SnPt2Zn2O8 in Pnnm, No. 58 by DFT (r2SCAN) -> energy of formation -1.15 eV per atom